Simulation summary

r2SCAN+rVV10//rev-vdW-DF2 predicts that Al(N(CH3)2)2F adsorbed on Al/Rh-terminated RhAl(110) (remark: the same calculation in rev-vdW-DF2 missed its lab check on binding energies) has a harmonic-oscillator adsorption free energy at 10 Pa, 200 °C of -1.40 eV, a harmonic-oscillator adsorption free energy at 10 Pa, 300 °C of -1.08 eV and a harmonic-oscillator adsorption free energy at 10 Pa, 400 °C of -0.77 eV. r2SCAN with semicore states predicts that an O atom (bonded to 2 In and 1 Zn at 1.92 to 2.14 Å) in a-InGaZnO4 (cooling rate 270 K/ps) (non-defective cell, melt-quench realization 1) (remark: such values missed their lab check; a learned potential made the glass) has an oxygen-17 quadrupolar coupling C_Q of 5.09 MHz. RPBE on rescaled r2SCAN geometries gives an isolated [10-10] wire in vacuum, 0.94 nm in diameter, of Ru (P63/mmc) (24 atoms per period) (remark: this method missed its lab check on elements' work functions) a work function Φ of 4.18 eV. r²SCAN predicts that an O atom (bonded to 4 In; 2.81 Å from the defect) at an O vacancy holding two H (charge +2; as one H on metal and a hydroxyl; the missing O was bonded to 2 In, 1 Ga and 1 Zn; nearest metals Ga at 1.8 Å, In at 2.2 Å, Zn at 2.5 Å, In at 2.5 Å and In at 3.6 Å) in amorphous phase of In-Ga-Zn-O with 2:3:1 cation stoichiometry (remark: such values missed their lab check; a learned potential made the glass) has an oxygen-17 quadrupolar coupling C_Q of 3.16 MHz and a η_Q of 0.64. transition-state theory on r2SCAN+rVV10 predicts that Mo(CO)6 adsorbed on a full inhibitor layer of methanesulfonic acid (bound by MeSO3H → CH3SO3* + ½ H2; 5.9 per nm²), less one molecule per cell, on clean Mo(110) surface (1.54 nm² surface unit cell) (remark: not checked against measurements; the reference layer relaxed to a lower form; with estimated vibrations) has a molecular desorption activation energy from the local Arrhenius slope at 250 °C of 0.35 eV, a log10(A_des / s⁻¹) for molecular desorption at 250 °C of 16.4, a decadic logarithm of the molecular desorption rate constant in s⁻¹ at 150 °C of 12.2 and a decadic logarithm of the molecular desorption rate constant in s⁻¹ at 250 °C of 13.0. ωB97M-V//ωB97X-D3(BJ) gives gaseous Fe(PF3)2⁺ (cation of: bis(trifluorophosphine)iron) a spin multiplicity of the lowest electronic state of 4. r2SCAN+rVV10//rev-vdW-DF2 gives the reaction AlH3(N(CH3)3)* → AlH2(N(CH3)3)* + H* on Al-terminated θ-CuAl2(001) precovered with 2.2 acac per nm² (1.83 nm² cell, acac: acetylacetonate) (remark: the same calculation in rev-vdW-DF2 missed its lab check on clean surfaces' barriers; the surface itself rearranges; the layer rearranges into a higher form than its reference, and a lower one may exist; the layer has a lower arrangement that the search missed; the barrier may be too high, as the path starts above the reactants' lowest state) a barrier height from the adsorbed reactant to the transition state of 1.19 eV. PBE0-D3(BJ)//ωB97X-D3(BJ) predicts that the gas-phase dissociative ionization e⁻ + GaMe2(SH) → GaMe(SH) + CH3⁺ + 2 e⁻ (remark: not checked against measurements) has a thermodynamic threshold energy at 0 K of 13.08 eV. r2SCAN+rVV10 predicts that SiH2(NHtBu)2 adsorbed on bare Si(100), with buckled dimers (p(2×2)) (coverage 0.42 per nm², intact) (remark: this method missed its lab check; at best metastable, as a reacted form is lower in r2SCAN+rVV10) has an E_ads (negative for stable adsorption) of -1.87 eV. transition-state theory on optB88-vdW//r2SCAN+rVV10 gives the reaction N-H* + Hf(NMe2)4 → N-Hf(NMe2)3* + HNMe2 (Hf(NMe2)4 = tetrakis(dimethylamido)hafnium) at a full inhibitor layer of (dimethylamino)trimethylsilane (bound by SiMe3(NMe2) + H* → SiC3H9* + C2H7N; 2.0 per nm²), less one molecule per cell, on OH- and NH-terminated β-Si3N4(0001) (6.0 OH/nm², 6.0 NH/nm²) (lateral cell area 1.50 nm², under 10 Pa of gas) (remark: not checked against measurements; an unconfirmed saddle; other bonds change too; the slab has a lower form; with estimated vibrations) a log10 of the forward rate constant from the adsorbed state (s⁻¹) at 250 °C of -0.4. ωB97M-V/SMD//B3LYP-D4 with no outer waters predicts that [Co(NH3)4(H2O)2]²⁺ in aqueous solution (octahedrally coordinated, quartet spin state) has a Wiberg bond index (WBI) for Co–N(ammonia) of 0.20, a minimum cobalt–water Wiberg bond index of 0.12 and a WBI_max(Co–OH₂) of 0.13. detailed balance with unit sticking on optB88-vdW//rev-vdW-DF2 gives CH3CH2CH3 on the Hf/N-terminated (100) surface of HfN (remark: the same calculation in rev-vdW-DF2 missed its lab check on binding energies; the program warned about an electronic state) a log10(k_d/s⁻¹) for desorption at 200 °C of 10.9, a log10(k_d/s⁻¹) for desorption at 300 °C of 11.6 and a log10(k_d/s⁻¹) for desorption at 400 °C of 12.1. transition-state theory on PBE0-D3(BJ) predicts that the gas-phase reaction P(NiPr2)3 → P(NHiPr)(NiPr2)2 + propene (remark: not checked against measurements) has a log10(k∞/s⁻¹) at 200 °C of -15.9, a log10(k∞/s⁻¹) at 300 °C of -10.7 and a log10(k∞/s⁻¹) at 400 °C of -7.1. r2SCAN-D4//ωB97X-D3(BJ) predicts that the gas-phase dissociative electron attachment e⁻ + ZnH(NH2) → Zn(NH2)⁻ + H (remark: not checked against measurements) has a thermodynamic threshold energy at 0 K of 2.28 eV. HSE06 (partly with r2SCAN force constants) + T-matrix gives a substitutional Ce atom (Ce_C) in cubic diamond (C) (defect charge of +2) (remark: not checked against measurements; from a small supercell, whose images affect the defect strongly) a phonon-scattering resonance frequency f_res of 5.3 THz. r2SCAN on r2SCAN+rVV10 geometries predicts that the adsorbed product of the step Hf(NMe2)4 → Hf(NMe2)3* + NMe2* on clean anatase-TiO2(101) slab (0.86 nm⁻² coverage) (remark: the product may have lower forms) has an E_vac(with adsorbate) − E_vac(without adsorbate) of -1.23 eV. r2SCAN+rVV10 with HSE06 band edges gives Cr on the Zn site (Cr_Zn) in ZnTe (using elemental reference phases for the atomic chemical potentials) (remark: not checked against measurements) a defect formation energy at mid-gap of 1.20 eV and a favored charge state for the Fermi level at the gap center of 0.00 e. ωB97M-V//ωB97X-D3(BJ) gives removal of a neutral NCO fragment from Zn(NCO)2⁺ in vacuum to leave Zn(NCO)⁺ (remark: not checked against measurements) a reaction energy for dissociation at 0 K of 2.43 eV. ωB97M-V//r2SCAN+rVV10 with a CCSD(T) cluster correction gives the etch step (*NH)(*O)2SiF + HF(g) → (*O)2SiF2···*NH2 (HF adding across the Si-N back bond; NH in place of one of the site's O neighbours) on α-cristobalite SiO2(101) with 4.9 single silanols per nm² (1.63 nm² cell) (remark: not checked against measurements) an adsorption energy E_ads prior to reaction, with negative values for exothermic adsorption of -0.40 eV and a product energy with respect to the separated reactants of -0.37 eV. unimolecular rate theory on ωB97M(2)//PBE0-D3(BJ) predicts that gaseous Al(N(CH3)2)2(acac) (10 Pa in 100 Pa of N2, acac: acetylacetonate) (remark: the same calculation in ωB97M-V missed its lab check on main-group rates) has a log10 of the total rate of unimolecular breakdown in one step, in s⁻¹, at 100 °C of -6.2, a log10 of the total rate of unimolecular breakdown in one step, in s⁻¹, at 200 °C of -2.1, a log10 of the total rate of unimolecular breakdown in one step, in s⁻¹, at 300 °C of 0.5, a log10 of the total rate of unimolecular breakdown in one step, in s⁻¹, at 400 °C of 2.3 and a decomposition temperature at a total one-step unimolecular rate of 0.01 s⁻¹ of 200 °C. harmonic transition-state theory on r2SCAN+rVV10//rev-vdW-DF2 predicts that splitting of BHOC(CH3)(CHC(CH3)(O))* on Ir(111) into co-product adsorbates acetylacetonate (acac*) and BH* (acac: acetylacetonate) (remark: the same calculation in rev-vdW-DF2 missed its lab check on barriers) has a log10 of the forward rate constant in s⁻¹ at 200 °C of 6.1, a log10 of the forward rate constant in s⁻¹ at 300 °C of 7.3, a log10 of the forward rate constant in s⁻¹ at 400 °C of 8.1 and a base-10 logarithm of the per-site reverse rate constant in s⁻¹ at 300 °C and unit coverages of 6.7. rev-vdW-DF2 with HSE06 band edges gives Ni on the In site (Ni_In) in InSb (using elemental reference phases for the atomic chemical potentials) (remark: an unsure finite-size correction; not checked against measurements) a defect formation energy at mid-gap of 1.25 eV and a favored charge state for the Fermi level at the gap center of -1 e. r2SCAN+rVV10 gives a free-standing (011) film of 8 cation layers cut from monoclinic (P21/c) ZrO2 (with 1 NH3 taken up on each face per 38 Å² cell) (remark: not checked against measurements) an interlayer relaxation between cation layers 1 and 2 relative to the bulk (numbered from the surface, averaged over both faces) of -8.1 %, an interlayer relaxation between cation layers 2 and 3 relative to the bulk (numbered from the surface, averaged over both faces) of 2.8 %, an interlayer relaxation between cation layers 3 and 4 relative to the bulk (numbered from the surface, averaged over both faces) of -1.2 % and an interlayer relaxation between cation layers 4 and 5 relative to the bulk (numbered from the surface, averaged over both faces) of 0.8 %. HSE06 ΔSCF on r2SCAN geometries gives an In atom (neighbours O at 2.08, 2.09, 2.14, 2.18 and 2.20 Å; nearest metal In at 3.16 Å; 2.32 Å from the defect) at an O vacancy (charge +2; the missing O was bonded to 4 In; nearest metals In at 2.3 Å, In at 2.5 Å, In at 2.5 Å, In at 2.6 Å and In at 3.1 Å) in In2O3 with an amorphous structure (remark: not checked against measurements; a learned potential made the glass; without the cell's charged background, about 0.2 eV higher per unit of positive charge) an In 3d XPS binding energy shift vs. the mean over In atoms in the defect-free film of 0.26 eV. B2GP-PLYP-D3(BJ)//ωB97X-D3(BJ) gives gaseous OsCp2 (name: bis(cyclopentadienyl)osmium) (remark: not checked against measurements) an IE_ad of 7.07 eV. DD-RSH-CAM predicts that Au on the Ga site (Au_Ga) in GaAs has a d_NN(Au–As) at q = 0 of 2.47 Å, an off-center displacement of Au (charge state 0) of 0.04 Å, a d_NN(Au–As) at q = -1 of 2.46 Å, an off-center displacement of Au (charge state -1) of 0.06 Å, a d_NN(Au–As) at q = -2 of 2.45 Å and an off-center displacement of Au (charge state -2) of 0.09 Å. detailed balance with unit sticking on r2SCAN+rVV10//rev-vdW-DF2 predicts that surface-bound SiH3Cl on PtSi (011) in the b < a < c axis setting, Si-terminated (remark: the same calculation in rev-vdW-DF2 missed its lab check on binding energies) has a log10(k_d/s⁻¹) for desorption at 200 °C of 11.7, a log10(k_d/s⁻¹) for desorption at 300 °C of 12.2 and a log10(k_d/s⁻¹) for desorption at 400 °C of 12.5. r²SCAN gives a W interstitial defect (W_i) in hafnon (HfSiO4) (remark: the spin is unsure; a lower state may be missing) a N_unpaired (q = -1) of 1, a N_unpaired (q = -2) of 0.0, a N_unpaired (q = -4) of 0.0, a m_loc(W), q = +5, PAW-sphere projection of 0.78 μB, a m_loc(W), q = +3, PAW-sphere projection of 2.25 μB and a m_loc(W), q = +2, PAW-sphere projection of 1.62 μB. PBEsol ΔSCF on r2SCAN+rVV10 geometries predicts that a C atom (in C9H24HfN3; bonded to 3 H and N; one of 3 alike) of the adsorbed product of the step O-H* + Hf(NEtMe)4 → O-Hf(NEtMe)3* + HNEtMe on hydroxylated monoclinic HfO2(-111), with 2.3 terminal OH and 2.3 bridging OH per nm² (coverage 0.76 per nm²) (remark: not checked against measurements; the product may have lower forms) has a C 1s BE shift with respect to C attached to 3 H and one N in gas-phase tetrakis(ethylmethylamino)hafnium of -0.07 eV. RPBE on r2SCAN+rVV10 geometries predicts that the short-circuited Mo(110)/Pca2_1-Hf0.5Zr0.5O2(001)/Mo(110) heterostructure (single-domain ordered alloy film of 8 cation planes, atomically sharp contacts to bcc molybdenum strained to match it, P with respect to cubic fluorite, 1/2 additional hydrogen per outermost cation at the upper contact, polarized toward the lower contact) (remark: not checked against measurements; includes any change in the interface's reconstruction) has an energy change from the stoichiometric interface (relative to H2 at 0 K, uncorrected) of -0.15 eV per H added. transition-state theory on rev-vdW-DF2//r2SCAN+rVV10 gives the reaction C4H11OSi* + H2O → SiMe3(OMe) + OH* at a full inhibitor layer of methoxytrimethylsilane (bound by SiMe3(OMe) → SiC4H11O* + ½ H2; 2.7 per nm²) on clean W(110) surface (lateral cell area 1.48 nm², under 10 Pa of gas) (remark: r2SCAN+rVV10 missed its lab check on layers' densities and losses; some of the layer's molecules broke further as it was packed) an Arrhenius parameter E_a for the rate constant from the adsorbed state at 250 °C of 0.48 eV, a log10 of the forward rate constant from the adsorbed state (s⁻¹) at 250 °C of 6.5, a log10(k_rev/s⁻¹) at 250 °C of 2.1 and a log10 of the reactive sticking probability at 250 °C of -7.1. HSE predicts that an O self-interstitial (O_i) in ZnO (charge +1, spin 1/2, about C1 symmetry, nucleus: O with 4 Zn at 1.93 to 1.99 Å, 2.7 Å from the atom with the most spin) has a ¹⁷O A_iso of -3.43 MHz, an axial component of the ¹⁷O hyperfine tensor, (A∥ − A_iso)/2 of -2.78 MHz, a ¹⁷O nuclear quadrupole coupling e²Qq/h of -1.22 MHz, a quadrupolar asymmetry parameter η_Q of 0.76, an atomic spin population (Voronoi partitioning) of 0.014 electrons and a s-orbital spin population in the atom's PAW sphere of 0.001 electrons.